α-Fe2O3 (R-3c), +4.5% biaxial strain in the (0001) plane, other dimensions held by MACE-MPA-0 (machine-learned potential) -> elastic strain energy 63.81 meV/atom, ⟨σ∥⟩ (tension positive) 20.19 GPa
Ge3Si3N8 (R3), -3.6% biaxial strain in the (0001) plane, other dimensions held by PBEsol (remark: doubtful) -> elastic strain energy 52.89 meV/atom